Computed values

When SrCaRu4Ga10 (C2/m) is calculated with DFT (r2SCAN) (remark: doubtful: the cell and its end members may not have kept one structure), the energy of mixing from SrRu2Ga5 and CaRu2Ga5 in the Immm structure is -7.581 meV/atom.